According to DFT (PBEsol), a (100)-oriented intermetallic Sc2ZrIn surface in #119 (6.5 Å film) has a calculated E_g of 0.00 eV. At the HSEsol level, tantalum cobalt phosphide (Ta4CoP) in #124 shows a calculated E_g of 0.00 eV. At the HSE06 hybrid DFT level, a (100)-oriented intermetallic TiPt8 surface in #139 (16.6 Å film) shows a calculated E_g of 0.00 eV. At the HSE06 hybrid DFT level, a (001)-oriented intermetallic CrRh2 surface in #63 (10.5 Å film) shows a calculated E_g of 0.00 eV. At the HSE06 hybrid DFT level, a (100)-oriented ordered Sr0.5Ca0.5Si2 surface in #119 (8.6 Å film) shows a calculated E_g of 0.00 eV. At the HSE06 hybrid DFT level, the (11-20) face of magnesium cadmium zinc selenide (Mg2CdZnSe4) in #156 (8.3 Å film) shows a calculated E_g of 3.07 eV. According to HISS, Cs2MoOBr5 in #107 has a calculated E_g of 3.26 eV. According to HSE03, Hf3PtS4Te4 in #10 has a calculated E_g of 0.00 eV.